Calculations on Mg guest atoms at the symmetric (11-24)[1-100] tilt boundary of hcp Ru (occupying Ru lattice sites, 3.1 solutes per nm²) with r²SCAN yield a shortest Mg-Ru contact of 2.80 Å, a Mg solute Bader net charge of 1.59 e and a dilation normal to the GB plane relative to the clean GB of 0.10 Å.